Calculated properties

monoclinic KNbO(P<sub>2</sub>O<sub>7</sub>) [P2<sub>1</sub>/c] | r2SCAN | energy above the convex hull 8 meV per atom | cohesive energy 5.65 eV atom⁻¹ | calculated density 2.97 g/cm^3
rhombohedral RaRuF<sub>6</sub> [R-3m] | r²SCAN shifted to the HSE06 gap | computed absorption onset energy minus bandgap 0.07 eV | direct absorption edge (α = 10 μm⁻¹) 6.10 eV | absorption coefficient at 589 nm from direct transitions 0.00 per μm | limiting efficiency of a 0.5-micrometre-thick solar cell based on the direct absorption spectrum 3.3 %
hexagonal SrCu<sub>2</sub>Ga [P6<sub>3</sub>/mmc] | r2SCAN | mean Bader charge on strontium atoms 1.35 e | mean Bader charge on copper atoms -0.51 e | mean Bader charge on gallium atoms -0.33 e
triclinic BaAg<sub>2</sub>SiTeSe<sub>3</sub> [P1] | r²SCAN+rVV10 | first-neighbor distance r(Si–Se) 2.27 Å | first-neighbor distance r(Si–Te) 2.52 Å | first-neighbor distance r(Ag–Se) 2.58 Å | first-neighbor distance r(Ba–Se) 3.39 Å